Simulation summary

aqueous cleavage of the Si-H bond of Si(OH)-H on an edge of a ten-atom cage cut from silicon and capped with H, as on a (100) face (a cluster model of silicon) by HF, 3 further explicit waters, etchant at 1 mol/L, associative path / LC-ωPBE-D3(BJ)/SMD//B3LYP-D4 (remark: this method missed its lab check) / ΔG‡(25 °C, largest rise from reactants or any earlier minimum): 68.4 kJ/mol / log10(k_Eyring/s⁻¹) per bond at 25 °C with 1 mol/L etchant: 0.8
Si–Si bond rupture on H₂O attack in aqueous medium (silicon represented by the cluster SiF₃–SiH₃), 3 further explicit waters, in pure water, associative path / DLPNO-CCSD(T)/CBS//B3LYP-D4 plus ωB97M-V/SMD solvation (remark: this method missed its lab check) / ΔG‡(25 °C, largest rise from reactants or any earlier minimum): 115.0 kJ/mol / base-10 logarithm of the per-bond Eyring rate (s⁻¹) in neat water at 25 °C: -7.4
the aqueous cleavage of the Si-N bond of Si(NH2)2(OH)-NH2 (a cluster model of silicon nitride) by water (helped by H3PO4), 3 further explicit waters, etchant at 1 mol/L, a second alternative to the lowest path found, associative path / ωB97M-V/SMD//B3LYP-D4 (remark: this method missed its lab check; ωB97M-V's Si-N barriers are far below those from measured etch rates) / ΔG‡(25 °C, largest rise from reactants or any earlier minimum): 32.9 kJ/mol
water attack on cluster-modeled ZrO₂ (Zr(OH)₃-OZr(OH)₃) with Zr-O bond rupture in aqueous solution, 3 further explicit waters, in pure water, hydrolysis / ωB97M-V/SMD//B3LYP-D4 (remark: this method missed its lab check; the metal has fewer neighbors than in many solids, so may react far more easily than its film; the metal may hold too few waters; ωB97M-V's barriers on metals are below measured ones; forms with a further bridge, which can be much lower, were left out) / ΔG‡(25 °C, largest rise from reactants or any earlier minimum): 54.5 kJ/mol / base-10 logarithm of the per-bond Eyring rate (s⁻¹) in neat water at 25 °C: 3.2
oxidation of the Si-Ge bond in the SiGe cluster model Si(GeH₃)₂F-GeH₃ by aqueous peracetic acid, 3 further explicit waters, etchant at 1 mol/L, multistep oxidation / LC-ωPBE-D3(BJ)/SMD//B3LYP-D4 (remark: this method missed its lab check; ωB97M-V's barriers for Ge and SiGe are far above those from measured etch rates) / ΔG‡(25 °C, largest rise from reactants or any earlier minimum): 99.0 kJ/mol / log10(k_Eyring/s⁻¹) per bond at 25 °C with 1 mol/L etchant: -4.6
aqueous cleavage of the Zn-O bond of Zn(OH)(H2O)2-OZn(OH)(H2O)2 (a cluster model of an oxide of In, Ga, Zn or Sn, such as IGZO or ITO) by water, 3 further explicit waters, in pure water, hydrolysis / PBE0-D3(BJ)/SMD//B3LYP-D4 (remark: this method missed its lab check; the metal has fewer neighbors than in many solids, so may react far more easily than its film; the metal may hold too few waters; ωB97M-V's barriers on metals are below measured ones; forms with a further bridge, which can be much lower, were left out) / ΔG‡(25 °C, largest rise from reactants or any earlier minimum): 39.9 kJ/mol / base-10 logarithm of the per-bond Eyring rate (s⁻¹) in neat water at 25 °C: 5.8
aqueous-phase Si–N bond cleavage by H2O in the silicon nitride model cluster Si(NH₂)F₂-NHSiH₃, 3 further explicit waters, in pure water, associative path / PBE0-D3(BJ)/SMD//B3LYP-D4 (remark: this method missed its lab check; probably overstates the barrier, as another protonated group would leave first; another path, with a much lower barrier, may be taken instead; ωB97M-V's Si-N barriers are far below those from measured etch rates) / ΔG‡(25 °C, largest rise from reactants or any earlier minimum): 53.1 kJ/mol / base-10 logarithm of the per-bond Eyring rate (s⁻¹) in neat water at 25 °C: 3.5
aqueous cleavage of the Si-O bond of Si(CH3)3-OSi(OH)3 (a cluster model of a silylated oxide or low-k film) by HF, 3 further explicit waters, etchant at 1 mol/L, associative path / ωB97M-V/SMD//B3LYP-D4 (remark: this method missed its lab check) / ΔG‡(25 °C, largest rise from reactants or any earlier minimum): 112.3 kJ/mol / log10(k_Eyring/s⁻¹) per bond at 25 °C with 1 mol/L etchant: -6.9 / base-10 logarithm of the second-order rate constant per bond in L/(mol·s) from the Eyring equation at 25 °C and infinite dilution: -6.9
Ga–P bond cleavage in GaCl₂(H₂O)-PH₂ (a cluster model of GaP) by H₃PO₄ in aqueous solution, 3 further explicit waters, etchant at 1 mol/L, an alternative to the lowest path found, a path on which the metal first binds the new group / r2SCAN-D4/SMD//B3LYP-D4 (remark: this method missed its lab check; the metal has fewer neighbors than in many solids, so may react far more easily than its film; the metal may hold too few waters; ωB97M-V's barriers on metals are below measured ones) / ΔG‡(25 °C, largest rise from reactants or any earlier minimum): 30.5 kJ/mol
the aqueous cleavage of the Si-N bond of Si(NH2)2(OH)-N(SiH3)2 (a cluster model of silicon nitride) by OH⁻, 3 further explicit waters, etchant at 1 mol/L, an alternative to the lowest path found, associative path / ωB97M-V/SMD//B3LYP-D4 (remark: this method missed its lab check; ωB97M-V's Si-N barriers are far below those from measured etch rates) / ΔG‡(25 °C, largest rise from reactants or any earlier minimum): 61.8 kJ/mol
aqueous reaction Zn(OH)(H₂O)₂-OZn(OH)(H₂O)₂ + NH₃ (Zn-O scission, cluster model of In, Ga, Zn or Sn oxide, e.g. IGZO, ITO), 3 further explicit waters, etchant at 1 mol/L, a path on which the metal first binds the new group / ωB97M-V/SMD//B3LYP-D4 (remark: this method missed its lab check; the metal has fewer neighbors than in many solids, so may react far more easily than its film; the metal may hold too few waters; ωB97M-V's barriers on metals are below measured ones; forms with a further bridge, which can be much lower, were left out) / ΔG‡(25 °C, largest rise from reactants or any earlier minimum): 36.1 kJ/mol / log10(k_Eyring/s⁻¹) per bond at 25 °C with 1 mol/L etchant: 6.5
hydrolysis of the Si–O bond in SiH₂(OSiH₃)–OSiH₃ (hydrogen silsesquioxane cluster model) in water, 3 further explicit waters, in pure water, associative path / DLPNO-CCSD(T)/CBS//B3LYP-D4 plus ωB97M-V/SMD solvation (remark: this method missed its lab check) / ΔG‡(25 °C, largest rise from reactants or any earlier minimum): 86.8 kJ/mol / base-10 logarithm of the per-bond Eyring rate (s⁻¹) in neat water at 25 °C: -2.4
Si–Si bond rupture on H₂O attack in aqueous medium (silicon represented by the cluster SiH(OH)₂–SiH₃), 3 further explicit waters, in pure water, an alternative to the lowest path found, associative path / DLPNO-CCSD(T)/CBS//B3LYP-D4 plus ωB97M-V/SMD solvation (remark: this method missed its lab check) / ΔG‡(25 °C, largest rise from reactants or any earlier minimum): 111.6 kJ/mol
Ga–As bond cleavage in Ga(OH)₂(H₂O)-AsH₂ (a cluster model of GaAs) by HBr in aqueous solution, 3 further explicit waters, etchant at 1 mol/L, its parts already together, a path on which the metal first binds the new group / DLPNO-CCSD(T)/CBS//B3LYP-D4 plus ωB97M-V/SMD solvation (remark: this method missed its lab check; the metal has fewer neighbors than in many solids, so may react far more easily than its film; the metal may hold too few waters; ωB97M-V's barriers on metals are below measured ones) / ΔG‡(25 °C, largest rise from reactants or any earlier minimum): 84.8 kJ/mol / base-10 logarithm of the per-bond Eyring rate in s⁻¹ at 25 °C and a pre-associated etchant concentration of 1 mol L⁻¹: -2.1
the aqueous cleavage of the Ge-H bond of Ge(GeH3)2(SiH3)-H (a cluster model of SiGe) by water, 3 further explicit waters, in pure water, direct path with no adduct / ωB97M-V/C-PCM//B3LYP-D4 (remark: this method missed its lab check; ωB97M-V's barriers for Ge and SiGe are far above those from measured etch rates) / ΔG‡(25 °C, largest rise from reactants or any earlier minimum): 212.4 kJ/mol / base-10 logarithm of the per-bond Eyring rate (s⁻¹) in neat water at 25 °C: -24.4
low-k OSG hydrolysis in water with NH₃ assisting (cluster SiF₃-CH₃, Si-C bond broken), 3 further explicit waters, etchant at 1 mol/L, associative path / ωB97M-V/SMD//B3LYP-D4 (remark: this method missed its lab check) / ΔG‡(25 °C, largest rise from reactants or any earlier minimum): 144.0 kJ/mol / log10(k_Eyring/s⁻¹) per bond at 25 °C with 1 mol/L etchant: -12.4 / base-10 logarithm of the second-order rate constant per bond in L/(mol·s) from the Eyring equation at 25 °C and infinite dilution: -10.2
aqueous wet-etch step in which water breaks the Ge-H bond of the germanium model cluster GeH(GeH₃)F-H, 3 further explicit waters, in pure water, associative path / r2SCAN-D4/SMD//B3LYP-D4 (remark: this method missed its lab check; ωB97M-V's barriers for Ge and SiGe are far above those from measured etch rates) / ΔG‡(25 °C, largest rise from reactants or any earlier minimum): 114.7 kJ/mol / base-10 logarithm of the per-bond Eyring rate (s⁻¹) in neat water at 25 °C: -7.3
water attack on cluster-modeled GaAs (Ga(OH)₂(H₂O)-AsH₂) with Ga-As bond rupture in aqueous solution, 6 further explicit waters, in pure water, hydrolysis / ωB97M-V/C-PCM//B3LYP-D4 (remark: this method missed its lab check; the metal has fewer neighbors than in many solids, so may react far more easily than its film; the metal may hold too few waters; ωB97M-V's barriers on metals are below measured ones) / ΔG‡(25 °C, largest rise from reactants or any earlier minimum): 95.2 kJ/mol / base-10 logarithm of the per-bond Eyring rate (s⁻¹) in neat water at 25 °C: -3.9
splitting of the Si–O linkage of Si(OSiH₃)₂(NH₂)-OSiH₃ (a molecular model of silicon oxynitride) by a molecule of HF in aqueous media, 3 further explicit waters, etchant at 1 mol/L, an alternative to the lowest path found, associative path / LC-ωPBE-D3(BJ)/SMD//B3LYP-D4 (remark: this method missed its lab check; the vibrations don't confirm a saddle) / ΔG‡(25 °C, largest rise from reactants or any earlier minimum): 41.1 kJ/mol
the aqueous cleavage of the Si-Si bond of Si(OH)F2-SiH3 (a cluster model of silicon) by OH⁻, 3 further explicit waters, etchant at 1 mol/L, an alternative to the lowest path found, associative path / LC-ωPBE-D3(BJ)/SMD//B3LYP-D4 (remark: this method missed its lab check) / ΔG‡(25 °C, largest rise from reactants or any earlier minimum): 66.2 kJ/mol
cleavage of the Si–O bond in SiH₃-OH by aqueous HF₂⁻, 3 further explicit waters, etchant at 1 mol/L, associative path / ωB97M-V/SMD//B3LYP-D4 (remark: this method missed its lab check) / ΔG‡(25 °C, largest rise from reactants or any earlier minimum): 57.3 kJ/mol / log10(k_Eyring/s⁻¹) per bond at 25 °C with 1 mol/L etchant: 2.8 / base-10 logarithm of the second-order rate constant per bond in L/(mol·s) from the Eyring equation at 25 °C and infinite dilution: 2.8
the aqueous cleavage of the Si-O bond of Si(OH)3-OSi(OH)3 (a cluster model of SiO2) by HF with H3O⁺, 3 further explicit waters, etchant at 1 mol/L, its parts already together, an alternative to the lowest path found, associative path / ωB97M-V/C-PCM//B3LYP-D4 (remark: this method missed its lab check) / ΔG‡(25 °C, largest rise from reactants or any earlier minimum): 60.0 kJ/mol
aqueous oxidation of the Si-Si bond of Si(SiH3)(OH)2-SiH3 (a cluster model of silicon) by H2O2 with H3O⁺, 3 further explicit waters, etchant at 1 mol/L, its parts already together, multistep oxidation / ωB97M-V/C-PCM//B3LYP-D4 (remark: this method missed its lab check) / ΔG‡(25 °C, largest rise from reactants or any earlier minimum): 89.6 kJ/mol / base-10 logarithm of the per-bond Eyring rate in s⁻¹ at 25 °C and a pre-associated etchant concentration of 1 mol L⁻¹: -2.9
the aqueous cleavage of the Si-H bond of Si(SiH3)(NH2)(OH)-H (a cluster model of silicon with nitrogen) by OH⁻, 3 further explicit waters, etchant at 1 mol/L, associative path / DLPNO-CCSD(T)/CBS//B3LYP-D4 plus ωB97M-V/SMD solvation (remark: this method missed its lab check) / ΔG‡(25 °C, largest rise from reactants or any earlier minimum): 53.9 kJ/mol / log10(k_Eyring/s⁻¹) per bond at 25 °C with 1 mol/L etchant: 3.3